Simulation summary

Q: What does rev-vdW-DF2 give for H₂* + O* → OH* + H* on Mo(110) predosed to 10.7 O per nm² (supercell area of 1.12 nm²) (remark: this method missed its lab check on clean surfaces' barriers; the layer rearranges into a lower form than its reference; the layer has a lower arrangement that the search missed; the layer rearranges into a higher form than its reference, and a lower one may exist)?
A: The activation energy of the reverse reaction from the separately adsorbed products is 1.55 eV.